DFT results

We ran PBEsol on CaCu6Al6 in C2/m and found that its mean density of states in a window of roughly ±0.4 eV centred on E_F is 0.287 states/eV per atom.
When Heusler DyPd2Sn is calculated with PBEsol, the net spin moment is 1.20 Bohr magnetons per atom.
When Sr3Bi2O in Cmcm is calculated with PBEsol, the B_0 is 37 GPa.
When a neutral copper vacancy defect (Vac_Cu) in LaCu4Al8 in Immm (26-atom supercell, referenced to the pure elements) is calculated with PBEsol, the formation energy is 1.06 eV.
When substitutional yttrium on the scandium site (Y_Sc) (site 3 of 3) in Sc3InN4 in Cmmm (1 in every 12 substituted) is calculated with HSE06 (remark: doubtful: it includes the strain energy of another functional's geometry), the substitution energy E_sub is 0.77 eV.
When the (100) surface of MnPt7Ge2 in I4/mmm (3.9-Å-thick slab) is calculated with HSE06, the DOS spin polarization near E_F is -7.29 % and the highest spin moment of any atom is 4.453 μ_B.
When a neutral Te-on-Zn antisite (site 6 of 7) in CdZn7SeTe7 in P1 (32-atom cell, from the pure elements) is calculated with r2SCAN, the formation energy is 2.99 eV.
We ran HSE06 on the (100) surface of La3Cu in Imm2 (7.2-Å-thick slab) and found that its mean density of states in a window of roughly ±0.2 eV centred on E_F is 0.781 states/eV per atom.
When BaCaLa2Rh in P4/mmm is calculated with WC, the mean density of states in a window of roughly ±0.4 eV centred on E_F is 1.094 states/eV per atom.
When substitutional niobium on the tantalum site (Nb_Ta) in 2H-tantalum(IV) selenide (1 in every 8 substituted) is calculated with HSE06+D3(BJ) (remark: doubtful: the cells may differ in a second way, such as a distortion that only some of them made, so their differences needn't come from the stated change), the substitution energy E_sub is -0.27 eV.
When the (010) surface of Hf2Co2Zn in Immm (10.3-Å-thick slab) is calculated with r2SCAN, the surface energy σ is 2.24 J m-2.
We ran PBEsol on the (100) surface of Pd3Bi in Pmma (11.7-Å-thick slab) and found that its mean density of states in a window of roughly ±0.2 eV centred on E_F is 0.468 states/eV per atom.
When Ca2SCl2 in R-3m is calculated with r2SCAN+D3(BJ), the average volume per atom is 25.5 A^3/atom.
When the (10-10) surface of CaLa2Te3 in P-3m1 (7.8-Å-thick slab) is calculated with r2SCAN+SOC, the electron work function is 3.12 eV.
We ran HSE06 on a neutral aluminum-on-indium antisite defect (Al_In) in InAlI4 in P21/m (24-atom supercell) and found that its computed maximum gap around the Fermi energy is 3.342 eV and its computed E_gap (HOMO-LUMO) is 3.342 eV.
When the (100) surface of MnFe3 in I4/mmm (3.4-Å-thick slab) is calculated with r2SCAN (remark: doubtful: it includes the strain energy of another functional's geometry), the surface energy σ is 1.28 J m-2.